Calculated properties

Calculations on the orthorhombic francium rubidium bromide Fr$_{4}$RbBr$_{5}$(100) surface [Immm, orthorhombic] (10.2 Å film) with optPBE-vdW (remark: doubtful: it includes the strain energy of another functional's geometry) yield a surface energy of 0.2 J/m2.

Calculations on the monoclinic strontium lanthanum tin oxide SrLa$_{2}$SnO$_{6}$(001) surface [P2$_{1}$/c, monoclinic] (9.0 Å film) with N12 (remark: doubtful: it includes the strain energy of another functional's geometry) yield a surface energy of 0.8 J/m2.

Calculations on the (11-20) surface of Nb4V2Mo3 [P-3m1] (4.5 Å film) with SevenNet-0 (machine-learned potential) yield a surface energy of 2.4 J/m2.

Calculations on the tetragonal La$_{3}$Ni$_{2}$N$_{3}$P$_{2}$(100) surface [I4/mmm, tetragonal] (3.8 Å film) with vdW-DF3-opt2 (remark: doubtful: it includes the strain energy of another functional's geometry) yield a surface energy of 1.4 J/m2.

With r²SCAN+D3(BJ), we obtain for the cubic sodium hydride NaH(001) surface [Fm-3m, cubic] (9.6 Å film) (remark: doubtful: it includes the strain energy of another functional's geometry) a surface energy of 0.4 J/m2.

Calculations on the cubic strontium lanthanum cobalt hydride SrLaCoH$_{6}$(110) surface [F-43m, cubic] (5.1 Å film) with LDA (remark: doubtful: it includes the strain energy of another functional's geometry) yield a surface energy of 0.9 J/m2.

With r2SCAN, we obtain for the hexagonal intermetallic ScZrIn(10-10) surface [P6$_{3}$/mmc, hexagonal] (4.3 Å film) a surface energy of 1.5 J/m2.

Calculations on the orthorhombic silver telluride Ag$_{2}$Te$_{3}$(001) surface [Immm, orthorhombic] (9.9 Å film) with PET-MAD-S 1.6 (machine-learned potential) yield a surface energy of 0.1 J/m2.